Computed values

When Ni$_{6}$Si$_{2}$B (P-62m, no. 189) is calculated with r²SCAN, the magnetic moment is 0.0 μB per atom.
We ran HSE06 on scheelite-type BaMoO4 (I41/a) and found that its calculated least direct gap is 5.58 eV and its calculated band gap with spin-orbit coupling is 5.57 eV. Experimentally, it has an optical gap of 4.5 eV (scheelite, powder, ball-milled 5 h at 500 rpm, crystallite size 24 nm, UV-Vis absorption) and an optical gap of 4.3 eV (scheelite, powder, solid-state synthesis at 900 C, crystallite size 154 nm, UV-Vis absorption).
When PtTl$_{2}$ (I4/mcm, no. 140) is calculated with Ziman's formula (on r2SCAN's electron-phonon coupling, with PBEsol's spin-orbit correction), the rise of the phonon-limited resistivity with temperature at 300 K in r2SCAN, with any correction for spin-orbit coupling is 0.336 % per K.
We ran G0W0@r2SCAN (with r2SCAN's spin-orbit coupling added) on BeSiAsP (Cc) and found that its calculated least direct gap by G0W0 with spin-orbit coupling is 1.93 eV and its calculated excess of the least direct gap over the band gap by G0W0 with spin-orbit coupling is 0.00 eV.